Computed values

## amorphous Al2O3 with 7.2 OH per nm², reaction O-H* + MoO2Cl2 → O-MoO2Cl* + HCl at a full inhibitor layer of hexafluoroacetylacetone (enol) (bound by Hhfac + OH* → C5HO2F6* + H2O; 2.7 per nm²), less one molecule per cell,, 1.11 nm² cell
optB88-vdW//r2SCAN+rVV10 results
remark: not checked against measurements; one patch of a glass that a learned potential made; the slab has a lower form
E_TS − E(separated reactants): -0.05 eV
ΔE‡ (from the adsorbed state): 0.72 eV
reaction energy with the products still adsorbed, referenced to the separated reactants: -0.29 eV
reaction energy from the separated reactants to the separated products: -0.16 eV